Calculated properties

| Crystal | System | Theory | Remark | Decadic logarithm of the reactive sticking coefficient at 300 °C in the absence of blocking by the layer |
|---|---|---|---|---|
| the reaction Ru(cymene)(tmm)* → Ru(cyclo[C(C(CH3)2)CHCHC(CH3)CHCH])(tmm)* + H* on Ru(0001) precovered with 1.9 tmm per nm² | 1.59 nm² cell, cymene: p-cymene, tmm: trimethylenemethane | harmonic transition-state theory on optB88-vdW//rev-vdW-DF2 | the same calculation in rev-vdW-DF2 missed its lab check on clean surfaces' barriers; the barrier may be too high, as the path starts above the reactants' lowest state; any barrier to entering the layer is left out; may be too fast, as any rise to the separated fragments isn't counted | -5.9 |
| decomposition of surface-bound MoF6 to surface-bound MoF5 and F on Mo(321) with 5.4 coadsorbed CH3 per nm² | 1.11 nm² cell | harmonic transition-state theory on rev-vdW-DF2 | this method missed its lab check on clean surfaces' barriers; may be too fast, as any rise to the separated fragments isn't counted; further bonds break past the saddle | 0.0 |
| H loss from adsorbed SiH3N(CH3)2 to give SiH2N(CH3)2* and H* on the Co/Si termination of CoSi(100) after preadsorption of 3.4 CO/nm² | 1.17 nm² cell | harmonic transition-state theory on rev-vdW-DF2 | this method missed its lab check on clean surfaces' barriers; may be too fast, as any rise to the separated fragments isn't counted | 0.0 |
| reaction Ir(C2H4)2(Cp)* → Ir(cyclo[CCHCHCHCH])(C2H4)2* + H* on Ir(111) precovered with 5.6 NH per nm² | 1.61 nm² cell | harmonic transition-state theory on optB88-vdW//rev-vdW-DF2 | the same calculation in rev-vdW-DF2 missed its lab check on clean surfaces' barriers; counts from the reactant's rearranged layer; the search may have missed a lower arrangement of the layer; may be too fast, as any rise to the separated fragments isn't counted | -1.9 |